Calculated properties

rev-vdW-DF2 gives SiClF adsorbed on Si-terminated NiSi2(111) (remark: this method missed its lab check) a formation energy (gas-phase reference states: HF, SiH$_{4}$, HCl, H$_{2}$) of -2.23 eV.
r2SCAN ΔSCF gives a Zn atom (neighbours O at 1.90, 1.93 and 1.93 Å; H at 1.71 Å; nearest metal In at 2.95 Å; 1.71 Å from the defect) at an O vacancy holding one H (charge -1; as H on metal; the missing O was bonded to 2 In and 2 Zn; nearest metals Zn at 1.9 Å, In at 2.1 Å, In at 2.1 Å, Zn at 2.5 Å and In at 3.2 Å) in amorphous In-Ga-Zn-O (In:Ga:Zn = 5:1:6) (remark: not checked against measurements; a learned potential made the glass; it may ionize in a larger cell; metals trap two of the electrons, and in HSE06 such forms are almost never as stable as charge +1; without the cell's charged background, about 0.2 eV higher per unit of positive charge) a XPS chemical shift ΔE$_{b}$ of the Zn 2p level relative to its mean in the defect-free film of 0.35 eV.
HSE06 ΔSCF on r2SCAN+rVV10 geometries gives an O atom (in OH; bonded to H, and to C of the surface; accepting an H bond from O, donating an H bond to O) of reacted H2O2 (split into CH4O (with CH3 from the slab, with no bond to the surface) and OH (on Si)) on silylated SiO$_{2}$ (α-cristobalite, (101) face) with 2.4 –OSi(CH₃)₃ and 2.4 residual OH per nm² (surface coverage 0.61 nm⁻²) (remark: not checked against measurements; one of several forms of this termination; other products may be lower) an O 1s binding energy shift relative to the O atom bonded to H and O in gas-phase H$_{2}$O$_{2}$ of -3.32 eV.
HISS gives V_O near the a-ZrO$_{2}$/a-SiO$_{2}$ interface (0.3 Å into the amorphous ZrO2 from interface 1, total charge 0, reaction: the O vacancy + H2 → 2 H on its cations) (remark: one path at one site in one model; the H2 is bound to the site; not checked against measurements) a reverse reaction barrier of 1.49 eV.